Calculated properties

cubic cesium lead bromide, +1.5% uniaxial strain along [110] by PET-OMAD-S (machine-learned potential) (remark: without LO-TO splitting) → highest Γ-point phonon frequency 97 cm⁻¹
1T-titanium diselenide, -0.75% biaxial strain in the (0001) plane by PBE+D3(BJ) (remark: without LO-TO splitting) → highest Γ-point phonon frequency 318 cm⁻¹